Calculated properties

When the (010) surface of Ta5Ru (Cmmm) (6.8 Å film) is calculated with r²SCAN, the average nearest-neighbor distance ⟨d<sub>NN</sub>⟩ is 2.741 Å, the slab thickness d between the centres of the outermost atoms is 4.534 Å and the minimum nearest-neighbour distance is 2.700 Å.
We ran OFR2 on Hg-site Pt (Pt<sub>Hg</sub>) in zinc-blende HgS (site fraction 1/16) (remark: doubtful: it includes the strain energy of another functional's geometry) and found that its substitution energy is 1.43 eV.
We ran r²SCAN+rVV10 on a sheet of FeCoTe₄ (P2/m, no. 10) (1 layer thick) and found that its workfunction is 4.95 eV.
When Re substituting for Zr in ZrO2 (Pca21) (1 in 8) is calculated with GGA-PBEsol, the substitution energy is 7.91 eV.
When a neutral In vacancy (11-fold site) in LaAgIn5 (P4/mmm) (28-atom cell) is calculated with vdW-DF-cx, the DOS near E<sub>F</sub> (about ±0.4 eV) is 0.468 states/eV per atom.
When the CuSiSr<sub>2</sub>(11-20) surface (R3m) (10.4 Å thick film) is calculated with r²SCAN+SOC, the DOS near E<sub>F</sub> (about ±0.2 eV) is 0.629 states/eV per atom.
When CSi<sub>4</sub>Sn<sub>3</sub> (Cm) is calculated with LDA (remark: doubtful), the DOS near E<sub>F</sub> (about ±0.4 eV) is 0.308 states/eV per atom.
When AlCu<sub>2</sub>Sc<sub>3</sub> (P4/mmm) is calculated with vdW-DF3-opt2 (remark: doubtful: it includes the strain energy of another functional's geometry), the ΔE<sub>f</sub> is -0.37 eV per atom.
We ran r²SCAN on Ag-site Pd (Pd<sub>Ag</sub>) in Ag<sub>2</sub>Ba<sub>5</sub>Sn (Fmmm) (site fraction 1/8) and found that its substitution energy is -0.72 eV.
We ran GGA-PBEsol on a neutral Ge-site vacancy (V<sub>Ge</sub>) (site 1 of 2) in Ge<sub>2</sub>SnTe<sub>3</sub> (P3m1) (24-atom supercell, elemental reference states) (remark: doubtful: it includes the strain energy of another functional's geometry) and found that its defect formation enthalpy ΔH<sub>f</sub> is 0.55 eV.
When Se substituting for S (next to 3 Cd) in PbCd3S4 (Cm) (1 in 16) is calculated with optB88-vdW (remark: doubtful: it includes the strain energy of another functional's geometry), the substitution energy is 0.45 eV.
When the BaGe<sub>2</sub>Mg<sub>2</sub>Zn<sub>2</sub>(11-20) surface (R-3m) (8.9 Å thick film) is calculated with PET-OMat-S (machine-learned potential), the surface energy γ is 0.46 J m-2.
When PtPdSi4 (R-3m) is calculated with r²SCAN, the lattice parameter a is 4.080 Å, the lattice constant c is 19.96 Å, the crystal density is 7.165 g/cc, the average nearest-neighbor distance ⟨d<sub>NN</sub>⟩ is 2.493 Å and the minimum nearest-neighbour distance is 2.490 Å.
When La6NSe3S2 (C2/m) is calculated with WC, the theoretical bandgap is 0.00 eV.
We ran GGA-PBEsol on a neutral Si-site vacancy (V<sub>Si</sub>) in Co<sub>4</sub>Si<sub>3</sub>Zn (R3) (32 atoms/cell) and found that its DOS near E<sub>F</sub> (about ±0.4 eV) is 0.858 states/eV per atom, its spin polarisation in the vicinity of the Fermi level is -4.07 % and its maximum atom-resolved spin moment is 0.523 μ_B.
We ran r²SCAN on the ordered Hg<sub>0.75</sub>Zn<sub>0.25</sub>Te(11-20) surface (R3m) (4.5 Å thick film) and found that its theoretical bandgap is 1.75 eV.
When the F<sub>3</sub>InMn(100) surface (Ama2) (8.1 Å thick film) is calculated with HISS (remark: not the ground state), the CBM depth below vacuum is 2.45 eV.
We ran LDA on the GaRu<sub>4</sub>Ti<sub>5</sub>(110) surface (P4/mmm) (4.3 Å thick film) (remark: doubtful: it includes the strain energy of another functional's geometry) and found that its surface energy γ is 2.58 J m-2.
We ran r²SCAN on Zn-site Ta (Ta<sub>Zn</sub>) in hexagonal TeZn (P6<sub>3</sub>mc) (site fraction 1/18) and found that its total spin moment per cell is 2.994 μ_B and its maximum atom-resolved spin moment is 1.646 μ_B.
When a neutral Ca vacancy in SrCaNI (P63mc) (32-atom cell, from the pure elements) is calculated with GGA-PBEsol, the defect formation enthalpy ΔH<sub>f</sub> is 4.99 eV.
We ran rev-vdW-DF2 on a neutral interstitial Li atom (Li<sub>i</sub>) in In<sub>2</sub>Mg<sub>3</sub>O<sub>8</sub>Sn (Cm) (28 atoms/cell) and found that its theoretical maximum bandgap in the neighbourhood of the Fermi energy is 1.420 eV and its theoretical energy gap between occupied and unoccupied states is 0.000 eV.
We ran r²SCAN on a neutral Te-on-Se antisite (site 2 of 2) in Hg2SeTe (R3m) (32-atom cell, from the pure elements) and found that its defect formation enthalpy ΔH<sub>f</sub> is 0.10 eV.
When the KLi<sub>2</sub>Sb(100) surface (Pmmn) (14.2 Å thick film) is calculated with PET-OMat-S (machine-learned potential), the surface energy γ is 0.45 J m-2.
When Al substituting for Ga in Zr2PdGa (P4/mmm) (12.5% Al) is calculated with r²SCAN+SOC, the DOS near E<sub>F</sub> (about ±0.4 eV) is 0.735 states/eV per atom.